DFT results

| crystal | case | method | remark | result |
|---|---|---|---|---|
| an isolated pair of neutral Na and Al atoms | lowest electronic state found, relative to the separate atoms | scalar-relativistic CCSD(T) | not checked against measurements | energy relative to the separated atoms at R = 0.1 Å 10698.7 eV; energy relative to the separated atoms at R = 0.125 Å 7516.2 eV; energy relative to the separated atoms at R = 0.15 Å 5559.5 eV; energy relative to the separated atoms at R = 0.2 Å 3324.9 eV; energy relative to the separated atoms at R = 0.25 Å 2111.5 eV; energy relative to the separated atoms at R = 0.3 Å 1398.0 eV |
| Mo–Te pair (neutral atoms, isolated) | ΔE = E_pair − ΣE_atom, lowest electronic state identified | scalar-relativistic Hartree-Fock | not checked against measurements | energy relative to the separated atoms at R = 2.4 Å -0.232 eV |